First-principles data

CeRuAsO (space group P4/nmm), (100) surface, 8.1 Å film by DFT-PBEsol → surface energy 1.62 J/m2
La2 Mg1 Y1 (100) (space group I-4m2), film thickness 7.4 Å by DFT (r2SCAN) → surface energy 0.81 J/m2
RhPtCu4 (space group P4/mmm), (110) surface, 7.7 Å film by DFT (r2SCAN) → surface energy 1.94 J/m2
In5 N4 P1 (11-20) (space group R3m), film thickness 5.4 Å by r²SCAN+D4+SOC → surface energy 1.25 J/m2
Fe1 I1 O6 Sr1 (11-20) (space group P312), film thickness 7.8 Å by DFT-PBEsol (remark: not the ground state; doubtful: the cell isn't fully relaxed) → surface energy 0.48 J/m2
Cu1 Pt3 (110) (space group P4/mmm), film thickness 5.8 Å by DFT-PBEsol → surface energy 2.24 J/m2
Br3 K2 Tl1 (001) (space group Immm), film thickness 13.9 Å by DFT (r2SCAN) → surface energy 0.25 J/m2
ScAl2 (space group P6/mmm), (11-20) surface, 13.4 Å film by hybrid DFT (HSE06) (remark: doubtful: it includes the strain energy of another functional's geometry) → surface energy 1.28 J/m2
RuIr2Co (space group I4/mmm), (100) surface, 7.5 Å film by vdW-DF2 (remark: doubtful: it includes the strain energy of another functional's geometry) → surface energy 2.15 J/m2
C2 P1 Sn1 Ta4 (11-20) (space group P-6m2), film thickness 6.5 Å by r²SCAN+SOC (remark: doubtful: it includes the strain energy of another functional's geometry) → surface energy 2.33 J/m2
Al1 Au1 Ti1 (11-20) (space group P6_3/mmc), film thickness 4.4 Å by EAM (force field) → surface energy 0.92 J/m2
Ge6 Nb2 Ta1 (001) (space group C222), film thickness 13.5 Å by DFT (r2SCAN) → surface energy 1.83 J/m2
Cd2 Se1 Te2 Zn1 (010) (space group Cmc2_1), film thickness 7.6 Å by PET-MAD-S 1.6+D3(BJ) (machine-learned potential) → surface energy 0.39 J/m2
Ni2 Se3 (0001) (space group R-3c), film thickness 10.4 Å by DFT-PBEsol → surface energy 0.23 J/m2
Al4 Co1 Pt2 (10-11) (space group R-3m), film thickness 10.7 Å by vdW-DF3-opt1 (remark: doubtful: it includes the strain energy of another functional's geometry) → surface energy 1.97 J/m2
As1 Ca2 I1 (11-20) (space group R-3m), film thickness 6.5 Å by r²SCAN+rVV10 → surface energy 0.89 J/m2